{"formula": "HfZr2NbZn8", "sg": "No. 8", "case": "neutral Hf on the Zn site (site 3 of 4), supercell of 36 atoms", "xc": "r2SCAN", "mean radial displacement of the defect's first coordination shell (positive outward) [Å]": 0.101, "greatest distance moved by any host atom [Å]": 0.125}
{"formula": "Al6PAs5", "sg": "No. 115", "case": "neutral Al vacancy defect (site 1 of 3), supercell of 48 atoms", "xc": "PBEsol", "remark": "doubtful: the cells may differ in a second way, such as a distortion that only some of them made, so their differences needn't come from the stated change", "mean radial displacement of the defect's first coordination shell (positive outward) [Å]": -0.100, "greatest distance moved by any host atom [Å]": 0.183}
{"formula": "Nb5W2Mo5", "sg": "No. 12", "case": "neutral Nb vacancy defect (next to 6 Mo, 6 Nb and 2 W), supercell of 36 atoms", "xc": "r2SCAN", "mean radial displacement of the defect's first coordination shell (positive outward) [Å]": -0.036, "greatest distance moved by any host atom [Å]": 0.122}
{"formula": "Sc4Au3In", "sg": "No. 166", "case": "neutral Sc on the Au site (8-fold site), supercell of 32 atoms", "xc": "r2SCAN", "mean radial displacement of the defect's first coordination shell (positive outward) [Å]": 0.159, "greatest distance moved by any host atom [Å]": 0.427}
{"formula": "Nb7Ru", "sg": "No. 139", "case": "neutral Nb vacancy defect (site 3 of 3), supercell of 32 atoms", "xc": "r2SCAN", "remark": "doubtful: the result may have an error that comes from the set-up or the analysis", "mean radial displacement of the defect's first coordination shell (positive outward) [Å]": -0.021}
{"formula": "LaBrI2", "sg": "P21/m", "case": "neutral I vacancy (site 2 of 2), 32-atom cell", "xc": "r2SCAN", "mean radial displacement of the defect's first coordination shell (positive outward) [Å]": -0.053, "greatest distance moved by any host atom [Å]": 0.232}
{"formula": "Zr2O", "sg": "No. 149", "case": "neutral O vacancy defect (site 1 of 5), supercell of 36 atoms", "xc": "r2SCAN", "mean radial displacement of the defect's first coordination shell (positive outward) [Å]": 0.025, "greatest distance moved by any host atom [Å]": 0.047}
{"formula": "Ti4MnCu", "sg": "P4/mmm", "case": "neutral Ti-on-Cu antisite, 24-atom cell", "xc": "r2SCAN", "mean radial displacement of the defect's first coordination shell (positive outward) [Å]": 0.026, "greatest distance moved by any host atom [Å]": 0.096}